DFT results

Crystal & Space group & System & Theory & Atomic volume [Å³/atom] \\
\hline
HfSi4TaTi2 & Pmmm, #47 & at 4 GPa & MACE-MPA-0 (machine-learned potential) & 15 \\
titanium monosilicide & Cmmm, #65 & under uniaxial strain of -1% in the [001] direction & r2SCAN+rVV10 & 14 \\
Ge2N4Si & P21/m, #11 & under biaxial strain of +0.8% in the (001) plane & DFT-LDA & 12 \\
CoGe2Pt3Si2 & Pm, #6 & - & vdW-DF-cx & 15 \\